{"compound": "Cs2VO3", "space_group": "Cmcm", "method": "r²SCAN+U+rVV10", "energy of formation [eV per atom]": -2.26}
{"compound": "Cs3Cu3Sb2 (cesium copper antimonide)", "space_group": "R-3m", "method": "r²SCAN", "energy of formation [eV per atom]": -0.29}
{"compound": "isokite (CaMg(PO4)F)", "method": "r²SCAN", "energy of formation [eV per atom]": -3.24}
{"compound": "HoAu4 intermetallic", "space_group": "P2_1/m", "method": "PBE", "energy of formation [eV per atom]": -0.60}
{"compound": "Sr2LaFe3O9 (strontium lanthanum iron oxide)", "space_group": "P-3m1", "method": "r²SCAN+U", "energy of formation [eV per atom]": -2.44}
{"compound": "HfOF2", "space_group": "I4_122", "method": "r²SCAN+rVV10", "energy of formation [eV per atom]": -3.87}
{"compound": "Mg3Ti2O7", "space_group": "C2/m", "method": "HSEsol", "energy of formation [eV per atom]": -3.04}
{"compound": "ZrTa5B6C4", "space_group": "R-3m", "method": "r²SCAN", "energy of formation [eV per atom]": -0.44}
{"compound": "Cs3Sc2Sb3 (cesium scandium antimonide)", "space_group": "C2/m", "method": "r²SCAN", "energy of formation [eV per atom]": -0.81}
{"compound": "LuHf5", "space_group": "P-62m", "method": "r²SCAN", "energy of formation [eV per atom]": 0.02}
{"compound": "pyrite-type CoPS", "method": "PBE", "energy of formation [eV per atom]": -0.58}
{"compound": "K3PO4", "space_group": "Pmmn", "method": "PBE", "energy of formation [eV per atom]": -2.17, "experiment": "K3PO4 (Pnma): formation enthalpy -1950.2 kJ/mol (298.15 K)"}
{"compound": "KFeNiAs2 (potassium iron nickel arsenide)", "space_group": "P4/nmm", "method": "r²SCAN", "energy of formation [eV per atom]": -0.40}
{"compound": "Nb3CuGa2 intermetallic", "space_group": "Cmcm", "system": "NSP calculation", "method": "r²SCAN", "energy of formation [eV per atom]": -0.17}
{"compound": "CaYb2I6 (calcium ytterbium iodide)", "space_group": "P4_2/m", "method": "r²SCAN", "energy of formation [eV per atom]": -1.77}
{"compound": "cubic CaF2", "method": "PBE", "energy of formation [eV per atom]": -3.92, "experiment": "formation enthalpy -1228 kJ/mol (fluorite, 298.15 K)"}